Formula  System  Functional  Remark  EA [eV]
BiSbTe3  isolated sheet  PBE  -  4.43
SnSSe  isolated sheet  rSCAN  doubtful  5.40
NaAlI4  sheet  HSE06  -  3.81
BiSbS3  isolated sheet, +1.6% biaxial strain in its plane  PBE  doubtful  5.39